DFT results

formula; symmetry; system; functional; remark; result
vuorelainenite (MnV2O4); -; -; DFT-r2SCAN; "not the ground state; doubtful: the run may have ended in a false, metastable or unconverged electronic or spin state"; lowest optical-branch frequency at the BZ center (negative for an imaginary mode) -1235 cm-1
In4Al3As2Bi5; R3m; -; PET-OMat-S (machine-learned potential); -; lowest optical-branch frequency at the BZ center (negative for an imaginary mode) 16.25 cm-1
InZnGaAl2; I4mm; -; DFT-PBEsol; -; "lowest optical-branch frequency at the BZ center (negative for an imaginary mode) 72.69 cm-1; phonon-limited basal-plane resistivity at room temperature 11.75 micro-ohm cm; ρph(300 K) along c 19.53 micro-ohm cm; EPC constant λ 0.680; electron MFP at room temperature 8.025 nm"
GaAlB2As4; Cm, no. 8; -; DFT-PBEsol; -; lowest optical-branch frequency at the BZ center (negative for an imaginary mode) 67.78 cm-1
TiNiSi4; R-3m, no. 166; +0.75% uniaxial strain along [11-20]; DFT-PBEsol; -; lowest optical-branch frequency at the BZ center (negative for an imaginary mode) 153.4 cm-1
VRu5; Cmmm, no. 65; on the lattice of VNi5; DFT-r2SCAN; -; lowest optical-branch frequency at the BZ center (negative for an imaginary mode) 223.1 cm-1
SrLu2S2H4; I4/mmm, no. 139; -; DFT-r2SCAN; -; lowest optical-branch frequency at the BZ center (negative for an imaginary mode) 71.24 cm-1
Al3N2P; P3m1; -; SevenNet-l3i5 (machine-learned potential); -; lowest optical-branch frequency at the BZ center (negative for an imaginary mode) 52.83 cm-1
Ti3Zn2Sn; P4/mmm, no. 123; -; DFT-r2SCAN; -; lowest optical-branch frequency at the BZ center (negative for an imaginary mode) 84.68 cm-1
NbW; Fd-3m, no. 227; -1% uniaxial strain along [001]; DFT-HSE06; -; lowest optical-branch frequency at the BZ center (negative for an imaginary mode) 175.1 cm-1
Ba2Ga3Si; P6/mmm, no. 191; -1% biaxial strain in the (11-20) plane; PET-OMat-S (machine-learned potential); -; lowest optical-branch frequency at the BZ center (negative for an imaginary mode) 61.87 cm-1
HfTiN2O; I4mm, no. 107; +0.8% biaxial strain in the (110) plane; DFT-PBEsol; -; lowest optical-branch frequency at the BZ center (negative for an imaginary mode) 174.9 cm-1
SrZnGeS4; I-4, no. 82; -; DFT-PBEsol; -; "lowest optical-branch frequency at the BZ center (negative for an imaginary mode) 82.60 cm-1; average electronic part of the relative permittivity 5.670; polarization-averaged long-wavelength refractive index 2.381; birefringence (ne − no) -0.092"
BaSrSn2S4; P2/m, no. 10; -; DFT-r2SCAN; -; "lowest optical-branch frequency at the BZ center (negative for an imaginary mode) -73.60 cm-1; average electronic part of the relative permittivity 7.377; polarization-averaged long-wavelength refractive index 2.716"
CoNi3Pt2; P3m1, no. 156; -; DFT-r2SCAN; -; lowest optical-branch frequency at the BZ center (negative for an imaginary mode) 35.75 cm-1
TaZr2Mn; Immm, no. 71; -; MACE-MPA-0 (machine-learned potential); -; lowest optical-branch frequency at the BZ center (negative for an imaginary mode) 50.90 cm-1
AgCuIn2Te4; I-42m; +2% biaxial strain in the (001) plane, other dimensions held; N12; -; lowest optical-branch frequency at the BZ center (negative for an imaginary mode) 42.30 cm-1
ZrTaFe2; P4/mmm, no. 123; -; DFT-r2SCAN; -; lowest optical-branch frequency at the BZ center (negative for an imaginary mode) 101.1 cm-1
MgHfBi; P4/nmm, no. 129; -; HISS; -; lowest optical-branch frequency at the BZ center (negative for an imaginary mode) 71.10 cm-1
Ta6NiPt3; Amm2, no. 38; -1.5% biaxial strain in the (100) plane; PET-OMat-S (machine-learned potential); -; lowest optical-branch frequency at the BZ center (negative for an imaginary mode) 44.86 cm-1
RbBrF2; R-3m, no. 166; -0.75% biaxial strain in the (0001) plane; DFT-HSE06; -; lowest optical-branch frequency at the BZ center (negative for an imaginary mode) 69.53 cm-1
CdHg3Te4; Amm2, no. 38; +1.8% shear strain between [001] and [100]; DFT-r2SCAN; -; lowest optical-branch frequency at the BZ center (negative for an imaginary mode) 16.44 cm-1
LaAg2Al2; I4/mmm, no. 139; +3% uniaxial strain along [110]; rev-vdW-DF2; -; lowest optical-branch frequency at the BZ center (negative for an imaginary mode) 50.25 cm-1
Nb2Ni3RhAl6; I4mm, no. 107; at 20 GPa; DFT-r2SCAN; -; lowest optical-branch frequency at the BZ center (negative for an imaginary mode) 148.5 cm-1